Computed values

Formula	Space group	System	Method	Remark	Result
amorphous In-Ga-Zn-O (In:Ga:Zn = 1:3:6)	-	In atom (bonded to 5 O; 3.96 Å from the defect) at an O vacancy with one H 2.9 Å away (charge -1; as H on metal; the missing O was bonded to 1 Ga and 2 Zn; the metals nearest to the vacant site are Ga at 1.5 Å, Zn at 1.7 Å, Zn at 1.8 Å, Zn at 2.7 Å and Ga at 3.3 Å)	LAK on r2SCAN geometries	such values missed their lab check, which had only other elements; a learned potential made the glass; metals trap two of the electrons, and in HSE06 such forms are almost never as stable as charge +1	C_Q (e²qQ/h) of ¹¹⁵In 191 MHz
amorphous In-Ga-Zn oxide (In:Ga:Zn = 3:2:1)	-	O atom (bonded to 2 In and 2 Ga at 1.86 to 2.18 Å), defect-free, quenched sample 5	HSE06 on r2SCAN geometries	such values missed their lab check; a learned potential made the glass	¹⁷O C_Q -1.99 MHz
m-ZrO2	-	Ir_Zr center, charge -2, spin 1/2, about C1 symmetry, nucleus: Zr with 7 O at 2.05 to 2.22 Å, 3.58 Å from the atom with the most spin	DD-PBE0 on HSE06 geometries	hardly checked against measurements for such a metal; this charge is never the stable one; the isotropic part lacks core polarization	anisotropic component (A∥ − A_iso)/2 of the ⁹¹Zr hyperfine tensor -0.85 MHz
a-Ga-Zn-O (cation ratio Ga:Zn = 1:5)	-	Zn atom (bonded to 4 O at 1.93 to 2.04 Å), quenched sample no. 6, free of defects	r2SCAN	such values missed their lab check; a learned potential made the glass	⁶⁷Zn quadrupolar coupling constant C_Q 20.3 MHz; EFG tensor asymmetry 0.78
amorphous SiO2 surface with an OH density of 4.1 nm⁻²	-	reaction O-H* + O-Mn(iPr-amd)* → (O)2Mn* + HiPr-amd (later ligand exchange; following O-H* + Mn(iPr-amd)2 → O-Mn(iPr-amd)* + HiPr-amd; the grafted Mn is bonded to one O and one OH of the surface; iPr-amd = N,N'-diisopropylacetamidinato), 1.45 nm² surface cell	HSE06-D3(BJ)//r2SCAN+rVV10	not checked against measurements; one patch of a glass that a learned potential made	overall reaction energy to separated products, best site found 1.05 eV
zinc-blende SiC	-	Mn_Si center, 3C polytype, charge +1, spin 1, about Td symmetry, nucleus: Si with 4 C at 1.88 to 1.89 Å, 4.36 Å from the atom with the most spin, mean of 6 alike	DD-PBE0 on HSE06 geometries	may be spin-contaminated	Voronoi spin population of the atom 0.000 electrons
Si at the Σ11 (332)[1-10] symmetric tilt grain boundary in fcc Cu	-	one solute atom per 1.20 nm²	RPBE	only its sign in r2SCAN was checked against measurements	effect of solute on work of separation, per solute atom, Rice-Wang (positive = cohesion-enhancing, negative = embrittling), without solute rearrangement to other surface sites -0.08 eV
N1 Ta1	P-6m2, #187	freestanding 1.3 nm thick membrane with (0001) surface orientation, made, 9 atomic layers, Ta-terminated on both sides, ordered H adlayer of 6.7 atoms/nm² on the top surface, T = 300 K, transport along [11-20], projected onto atomic spheres	r2SCAN	a slightly lower magnetic state may exist	proportion of the total ballistic conductance G_bal in the hydrogen adlayer 0.0 %; ballistic conductance projected onto layer 1 from the top (Ta), normalised to the total 7.7 %; ballistic conductance projected onto layer 2 from the top (N), normalised to the total 0.8 %; ballistic conductance projected onto layer 3 from the top (Ta), normalised to the total 2.3 %; ballistic conductance projected onto layer 4 from the top (N), normalised to the total 0.2 %; ballistic conductance projected onto layer 5 from the top (Ta), normalised to the total 2.7 %
elementary step TiBr4(ads) + SiI3(ads) → TiBr3(ads) + SiBrI3(ads) on Si/Ti-terminated C54 TiSi2(131) (a < b < c axis setting)	-	-	optB88-vdW//rev-vdW-DF2	the same calculation in rev-vdW-DF2 missed its lab check; a reactant or product has no intact minimum; further bonds break past the saddle	activation energy relative to the separately adsorbed reactants 0.94 eV
C	Fd-3m, #227	(Mg_C + Si_C) complex, charge +1, spin 1/2, about Cs symmetry, nucleus: C with 3 C at 1.47 to 1.62 Å and 1 Mg at 1.85 Å, with the most spin	HSE06	probably depends on the cell's size	smallest-magnitude principal value of the ¹³C hyperfine tensor 18.1 MHz; ¹³C hyperfine tensor eigenvalue with the second-largest absolute value 18.7 MHz; ¹³C hyperfine tensor eigenvalue with the largest absolute value 113 MHz; part of the ¹³C hyperfine constant a_iso due to core-electron spin polarization -36.9 MHz
reactant complex of the gas-phase protolysis Al(CH3CH(CH3)O)(CH3)2 + CH3CH2OH → Al(CH3CH2O)(CH3)2 + CH3CH(CH3)OH	-	2S+1 = 1	ωB97X-D3(BJ)	-	entropy with respect to the infinitely separated reactants (298 K, 1 bar) -184.1 J/(mol K); q_Hirshfeld (first reactant fragment) -0.28 e
reaction Ni(CH2CHCH2)* + H* → Ni* + CH3CHCH2* on Ni/Si-terminated NiSi(010) (axes b < a < c)	-	-	optB88-vdW//rev-vdW-DF2	the same calculation in rev-vdW-DF2 missed its lab check	activation energy relative to the separately adsorbed reactants 1.03 eV
bare (110) surface of RuAl	-	ordered monolayer of the carboxylic acid C9H18O2 (R-COOH → RCOO* + ½ H2, R = octyl), 3.19 molecules per square nanometre, with 2 in the computational cell	rev-vdW-DF2	this kind of calculation missed its lab check; r2SCAN+rVV10's magnetism here may be an artefact; such changes were mostly too negative	work function difference (coated minus uncoated) -1.28 eV
wurtzite GaN	P63mc	Al on Ga's site next to a vacancy of Ga, charge -1, C1 symmetry, local vibrational mode: the highest of 5, mainly a stretch of N-Al	r2SCAN	-	vibrational frequency in the harmonic approximation 829 cm-1; ν̃_harm (¹⁴N → ¹⁵N at an N 1.81 Å from the defect Al) 808 cm-1
interstitial Y in porous organosilicate glass (SiCOH) (methyl:Si ratio 2:3)	-	charge state +2, E_F at midgap, averaged over the lowest-energy site of each cell	r2SCAN	not checked against measurements; the glass is a bond-switching model	E_sol vs. bulk Y 1.10 eV; incorporation energy relative to an isolated Y atom -3.01 eV
gaseous SbMe2(OiPr)	-	name: isopropoxodimethylantimony	G0W0@ωB97X-D3(BJ)//ωB97X-D3(BJ)	not checked against measurements	negative of the energy of occupied level 2 relative to vacuum, counted from the highest, degenerate levels grouped 9.6 eV; negative of the energy of occupied level 3 relative to vacuum, counted from the highest, degenerate levels grouped 10.7 eV; negative of the energy of occupied level 4 relative to vacuum, counted from the highest, degenerate levels grouped 11.0 eV; negative of the energy of occupied level 5 relative to vacuum, counted from the highest, degenerate levels grouped 12.7 eV; negative of the energy of occupied level 6 relative to vacuum, counted from the highest, degenerate levels grouped 12.9 eV; negative of the energy of occupied level 7 relative to vacuum, counted from the highest, degenerate levels grouped 13.9 eV
bixbyite In2O3	Ia-3	Mo on In's site next to a vacancy of In, charge +1, spin 1/2, on the In site with 6 O at a mean 2.18 Å and the In site with 6 O at a mean 2.19 Å, about C1 symmetry, nucleus: In with 6 O at 2.07 to 2.30 Å, 2.3 Å from the atom with the most spin	PBEsol on HSE06 geometries	this charge is never the stable one	NQCC of ¹¹⁵In 89.4 MHz; Voronoi spin population of the atom -0.005 electrons
a-Si:H supercell of composition H12Si108 (hydrogen atomic fraction 10%)	-	reaction Si-H + CH3OH → Si-OCH3 + H2 of one molecule with one Si-H bond, one 1.5 Å Si–H bond picked for a low transition state, attacked Si bonded to H at 1.50 Å and Si at 2.35, 2.45 and 2.49 Å, leaving H bonded to 1 Si	transition-state theory on r2SCAN+rVV10	not checked against measurements; a learned potential made the glass; other bonds change too; may be several orders of magnitude too high; no tunnelling or back reaction	log10 of the rate constant in s⁻¹ from the pre-reaction complex at 25 °C -15.7
Rh(111) (clean)	-	band of the symmetric Mo-O stretch of O bonded to Mo and Rh (one mode per cell) at the reacting site before the step MoO2Cl* → MoO2* + Cl* (earlier: MoO2Cl2 dissociates at its bond to Cl), cell area 1.0 nm²	r2SCAN+rVV10	such values missed their lab check in r2SCAN+rVV10	vibrational frequency in the harmonic approximation 822 cm-1
gaseous SePhCl	-	name: chloro(phenyl)selenium	binary-encounter-Bethe (BEB) theory on Hartree-Fock orbitals with an ωB97M-V threshold	not checked against measurements	rate coefficient for ionization by electron impact (Maxwell–Boltzmann distribution, k_BT_e = 2 eV) 7.7e-16 m³/s; rate coefficient for ionization by electron impact (Maxwell–Boltzmann distribution, k_BT_e = 3 eV) 5.3e-15 m³/s; rate coefficient for ionization by electron impact (Maxwell–Boltzmann distribution, k_BT_e = 5 eV) 3e-14 m³/s; rate coefficient for ionization by electron impact (Maxwell–Boltzmann distribution, k_BT_e = 10 eV) 1.4e-13 m³/s
gaseous PH2(hmds)	-	name: (bis(trimethylsilyl)amino)phosphine	ωB97M-V//ωB97X-D3(BJ)	-	cation relaxation energy (E_relaxed − E_neutral geometry) -1.26 eV
monoclinic (P21/c) HfO2 with C on 3.12% of the anion sites and compensating vacancies on 3.12% of the O sites	-	stress-free, Hf32C2O60 cell	LDA	not checked against measurements	E − E_Pca2_1 -63.4 meV per formula unit
a-Ga-Zn-O (cation ratio Ga:Zn = 2:1)	-	O atom (neighbours Ga at 1.84 Å (which has 5 O), Ga at 1.86 Å (4 O), Ga at 1.96 Å (3 O); 2.85 Å from the defect) at an O vacancy (charge 0; the missing O was bonded to 3 Ga; nearest metals Ga at 1.5 Å, Ga at 1.9 Å, Ga at 2.2 Å, Ga at 3.1 Å and Zn at 3.4 Å), broadened by 1 eV, energy scale aligned to the experimental peak of ZnO	LAK with a full core hole on r2SCAN geometries	not checked against measurements; a learned potential made the glass; includes a lasting rearrangement of the glass	X-ray absorption cross-section σ at O K-edge peak 1 of 3 1.19 Mb; σ_abs at O K-edge peak 2 of 3 0.93 Mb; absolute height of the 3rd of 3 oxygen K-edge absorption peaks 0.38 Mb
CH2CH2C(O)CHCCCH adsorbed on the Ir(100) surface	-	-	rev-vdW-DF2	-	net charge of the adsorbed species by Bader analysis -0.89 e; change in work function due to adsorption of one adsorbate per 1.19 nm² -0.86 eV; harmonic ν_max of the adsorbate 3059 cm-1